Task: estimate the LDA result for CaMg₂H₆ (P4/mmm) ((110) in-plane biaxial strain of +0.8%).
Answer: frequency of the lowest Γ-point optical mode (negative values denote imaginary frequencies) 155.8 cm⁻¹, mean electronic dielectric constant ε∞ 4.149 and long-wavelength index of refraction (isotropic average) 2.037

Q: What does PET-MAD-S 1.6 (machine-learned potential) give for Y₆WO₁₂ (R3̄) (uniaxial ε_[0001] = +2.4%, ε⊥ = 0)?
A: The frequency of the lowest Γ-point optical mode (negative values denote imaginary frequencies) is 108.2 cm⁻¹.

Task: estimate the PBEsol result for K₂PtS₂ (Cmc2₁) (P = 1 GPa).
Answer: frequency of the lowest Γ-point optical mode (negative values denote imaginary frequencies) 22.40 cm⁻¹, mean electronic dielectric constant ε∞ 5.470 and long-wavelength index of refraction (isotropic average) 2.339

Task: estimate the r²SCAN result for K₃HCl₂ (P3̄m1) (+0.75% [112̄0] uniaxial strain).
Answer: frequency of the lowest Γ-point optical mode (negative values denote imaginary frequencies) 67.65 cm⁻¹, mean electronic dielectric constant ε∞ 2.340 and long-wavelength index of refraction (isotropic average) 1.530